Hf2TiNi2Pd2As4 [No. 6]
functional: r2SCAN meta-GGA
electronic DOS at the Fermi energy: 0.092 per eV per atom

CsAmTe4 [No. 125]
functional: r2SCAN+rVV10
electronic DOS at the Fermi energy: 0.48 per eV per atom

V8Sn [No. 139]
functional: r2SCAN meta-GGA
electronic DOS at the Fermi energy: 1.00 per eV per atom

CaMnB4 [No. 55]
functional: r2SCAN meta-GGA
electronic DOS at the Fermi energy: 0.14 per eV per atom

EuMgSi [Pnma]
functional: r2SCAN meta-GGA
electronic DOS at the Fermi energy: 0.43 per eV per atom

Hf2TiIn [No. 139]
functional: r2SCAN meta-GGA
electronic DOS at the Fermi energy: 0.66 per eV per atom

BaInGa [No. 187]
functional: r2SCAN meta-GGA
electronic DOS at the Fermi energy: 0.52 per eV per atom

ZrPtAl2 [No. 63]
functional: r2SCAN meta-GGA
electronic DOS at the Fermi energy: 0.32 per eV per atom

LaSc4Al5 [No. 123]
functional: r2SCAN meta-GGA
electronic DOS at the Fermi energy: 0.43 per eV per atom

Ti2AuZn2 [No. 127]
functional: r2SCAN meta-GGA
electronic DOS at the Fermi energy: 0.61 per eV per atom

Sr2LaAl2Sb4 [C2/m]
functional: r2SCAN+rVV10
electronic DOS at the Fermi energy: 0.40 per eV per atom

Ti6MnRh5 [No. 65]
functional: r2SCAN meta-GGA
electronic DOS at the Fermi energy: 0.99 per eV per atom

Sr3RhSn3 [No. 12]
functional: r2SCAN meta-GGA
electronic DOS at the Fermi energy: 0.52 per eV per atom

Hg2(HF2)F4 [No. 12]
functional: r2SCAN meta-GGA
electronic DOS at the Fermi energy: 0.26 per eV per atom

Y2Pt6B [No. 166]
functional: r2SCAN meta-GGA
electronic DOS at the Fermi energy: 0.21 per eV per atom

Ba2Au12Ga7 [No. 147]
functional: r2SCAN meta-GGA
electronic DOS at the Fermi energy: 0.42 per eV per atom

Ba5Cd2Sb5F [Cmcm]
functional: r2SCAN+rVV10
electronic DOS at the Fermi energy: 0.045 per eV per atom

Mn5Ru6Ge [No. 65]
functional: r2SCAN meta-GGA
electronic DOS at the Fermi energy: 0.47 per eV per atom

MgInGa2 [No. 59]
functional: r2SCAN meta-GGA
electronic DOS at the Fermi energy: 0.38 per eV per atom

La2NiPt3Sn4 [No. 115]
functional: r2SCAN meta-GGA
electronic DOS at the Fermi energy: 0.57 per eV per atom

Ba4IrI2Br [P2/m]
functional: r2SCAN+rVV10
electronic DOS at the Fermi energy: 0.57 per eV per atom

SrZn3 [No. 63]
functional: r2SCAN meta-GGA
electronic DOS at the Fermi energy: 0.41 per eV per atom

Y2PdTe [No. 63]
functional: r2SCAN+rVV10
electronic DOS at the Fermi energy: 0.71 per eV per atom

BaAuGe [No. 187]
functional: r2SCAN meta-GGA
electronic DOS at the Fermi energy: 0.79 per eV per atom

Pd3Zn [No. 194]
functional: r2SCAN meta-GGA
electronic DOS at the Fermi energy: 1.15 per eV per atom

MgZr2Ti [No. 123]
functional: r2SCAN meta-GGA
electronic DOS at the Fermi energy: 0.87 per eV per atom

Cu4AgAu7 [P-1]
functional: r2SCAN meta-GGA
electronic DOS at the Fermi energy: 0.26 per eV per atom

NpAu2Si2 [No. 139]
functional: r2SCAN meta-GGA
electronic DOS at the Fermi energy: 0.26 per eV per atom

Y3AgAl8 [R3m]
functional: r2SCAN meta-GGA
electronic DOS at the Fermi energy: 0.50 per eV per atom

MgPtZn2 [No. 59]
functional: r2SCAN meta-GGA
electronic DOS at the Fermi energy: 0.28 per eV per atom

Pd7InBi2Te2 [No. 139]
functional: r2SCAN meta-GGA
electronic DOS at the Fermi energy: 0.35 per eV per atom

In15GaSn4 [No. 123]
functional: r2SCAN meta-GGA
electronic DOS at the Fermi energy: 0.38 per eV per atom